{"compound": "amorphous Si₃N₄ with surface densities of 4.3 NH₂ and 4.3 NH per nm²", "system": "reaction N-H* + RuCpEt(CO)2 → N-RuEt(CO)2* + CpH (RuCpEt(CO)2 = dicarbonyl(cyclopentadienyl)(ethyl)ruthenium) at a full inhibitor layer of acetylacetone (enol) (bound by Hacac + NH2* → C5H7O2* + NH3; 3.4 per nm²), 1.16 nm² surface unit cell, gas-phase pressure of 10 Pa", "method": "transition-state theory on r2SCAN+rVV10", "remark": "not checked against measurements; from a constrained structure, not a true saddle; its edge-sharing tetrahedra may be unusually reactive; one patch of a glass that a learned potential made; the slab has a lower form; with estimated vibrations", "log10 of the prefactor of the reaction from the adsorbed state in s⁻¹ (250 °C)": 12.3, "log10 of the rate constant of the reaction from the adsorbed state in s⁻¹ (250 °C)": -40.5}
{"compound": "clean W(110)", "system": "reaction [C5H14NSi]* + HfCp(OMe)3 → OMe* + [C5H14NSi]Hf(C5H5)(OMe)2* (HfCp(OMe)3 = (cyclopentadienyl)trimethoxohafnium) at a full inhibitor layer of (dimethylamino)trimethylsilane (bound by SiMe3(NMe2) → SiC5H14N* + ½ H2; 2.0 per nm²), 1.48 nm² surface unit cell, gas-phase pressure of 10 Pa", "method": "transition-state theory on r2SCAN+rVV10", "remark": "not checked against measurements; with estimated vibrations", "log10 of the prefactor of the reaction from the adsorbed state in s⁻¹ (250 °C)": 7.1, "log10 of the rate constant of the reaction from the adsorbed state in s⁻¹ (250 °C)": -14.0}
{"compound": "a-HfO₂ with an OH site density of 6.7 sites/nm²", "system": "reaction O-H* + Ru(dmbd)(CO)3 → O-Ru(CO)3(dmbd·H)* (Ru(dmbd)(CO)3 = tricarbonyl(2,3-dimethylbutadiene)ruthenium), 1.19 nm² surface unit cell, gas-phase pressure of 10 Pa", "method": "transition-state theory on r2SCAN+rVV10", "remark": "this method missed its lab check on sticking probabilities; a lower path may exist; one patch of a glass that a learned potential made; with estimated vibrations", "log10 of the prefactor of the reaction from the adsorbed state in s⁻¹ (250 °C)": 13.2, "log10 of the rate constant of the reaction from the adsorbed state in s⁻¹ (250 °C)": -3.6}
{"compound": "a-SiO₂ with an OH site density of 4.1 sites/nm²", "system": "reaction [C11H19O2]* + Ru(EtCp)2 → EtCp* + [C11H19O2]Ru(EtCp) (Ru(EtCp)2 = bis(ethylcyclopentadienyl)ruthenium) at a full inhibitor layer of 2,2,6,6-tetramethyl-3,5-heptanedione (enol) (bound by Hthd + OH* → C11H19O2* + H2O; 1.4 per nm²), 1.45 nm² surface unit cell, gas-phase pressure of 10 Pa", "method": "transition-state theory on r2SCAN+rVV10", "remark": "not checked against measurements; a structure isn't fully relaxed; from a constrained structure, not a true saddle; one patch of a glass that a learned potential made; the reference layer relaxed to a lower form; the slab has a lower form; with estimated vibrations", "log10 of the prefactor of the reaction from the adsorbed state in s⁻¹ (250 °C)": 11.1, "log10 of the rate constant of the reaction from the adsorbed state in s⁻¹ (250 °C)": -68.5}